Ni<sub>2</sub>CrCd<sub>5</sub>O<sub>8</sub> [P4/mmm] was studied in GGA-PBEsol, where its volume equals 12 Å³ per atom.

ZnBa<sub>3</sub>As<sub>2</sub>O [P4/mmm] (1 GPa) was studied in DFT-LDA (remark: doubtful: the gap is so narrow that the bands may be crossed or inverted), where its calculated E<sub>g</sub> (direct) equals 0.098 eV.